Q: What does DFT (r2SCAN) give for Br18Hg8Mg9 [P-3m1, trigonal]?
A: The E_f is -1.27 eV/atom.

Q: What does DFT (r2SCAN) give for Zn7Ge(SH)8Cl8 [P1]?
A: The E_f is -0.76 eV/atom.

Task: estimate the r2SCAN+U result for CaCo2O4 [Pnma, orthorhombic].
Answer: E_f -1.84 eV/atom

Task: estimate the DFT (r2SCAN) result for Hf5N2Zr2 [C2/m, monoclinic].
Answer: E_f -0.84 eV/atom